Q: What does r2SCAN+U give for a (110)-oriented WO3 surface (space group No. 9) (remark: may be polar)?
A: The surface energy per unit area is 0.69 J/m2.